First-principles data

Q: What does LDA give for Ti5HfCN5 (P3m1)?
A: The mean density of states in a window of roughly ±0.4 eV centred on EF is 0.372 states/eV per atom.

Task: estimate the vdW-DF3-opt1 result for PdAlSn (F-43m).
Answer: mean density of states in a window of roughly ±0.4 eV centred on EF 0.328 states/eV per atom and Γ-point frequency of the computational cell's topmost phonon branch 232.7 1/cm

Task: estimate the LDA result for Mn2WCo3Pt3Ni3 (P-1).
Answer: mean density of states in a window of roughly ±0.4 eV centred on EF 1.112 states/eV per atom, near-EF spin polarization 7.78 % and maximum spin magnetic moment on a single atom 3.168 μ_B

Task: estimate the r2SCAN+D3(BJ)-ATM result for Sc2PN (P4/mmm).
Answer: mean density of states in a window of roughly ±0.4 eV centred on EF 0.072 states/eV per atom

Task: estimate the r2SCAN+D3(BJ) result for the Sr-Ca-Pt-Au compound SrCaPtAu (C2).
Answer: mean density of states in a window of roughly ±0.4 eV centred on EF 0.359 states/eV per atom

Task: estimate the BEEF-vdW result for the Ba-Sr-Zn-In compound BaSrZn2In2 (Cm).
Answer: mean density of states in a window of roughly ±0.4 eV centred on EF 0.611 states/eV per atom and mixing enthalpy with respect to C2/m BaZnIn and C2/m SrZnIn 5.086 meV/atom

Task: estimate the r2SCAN+D3(BJ) result for the titanium tin indium oxide TiSn5In2O2 (I4/mmm).
Answer: mean density of states in a window of roughly ±0.4 eV centred on EF 0.473 states/eV per atom

Q: What does GGA-PBEsol give for the lanthanum aluminum germanide La2AlGe (C2)?
A: The mean density of states in a window of roughly ±0.4 eV centred on EF is 0.890 states/eV per atom and the Γ-point frequency of the computational cell's topmost phonon branch is 282.6 1/cm.